Simulation summary

With GGA-PBEsol, we obtain for ordered Si0.5Sn0.5 in P63mc ((0001)-plane biaxial strain: +1%, cell clamped out of plane) a computed electronic band gap of 0.00 eV.
With r2SCAN+D3(BJ)-ATM, we obtain for NaMgGaO3 in C2/c a computed electronic band gap of 3.01 eV.
Calculations on black arsenic (under an applied pressure of 1 GPa) with r2SCAN+rVV10 (remark: doubtful: it relaxed to a cell whose proportions differ from the given one's by over 8%) yield a lowest ω_opt(Γ) (< 0 if imaginary) of 46.40 cm⁻¹.
Calculations on ordered Hf0.5Ti0.5S2 in P2/m (shear strain of +0.75% between the [010] and [001] directions) with rev-vdW-DF2 yield an elastic strain energy of 0.222 meV per atom and a shear component of the stress tensor of 0.472 GPa.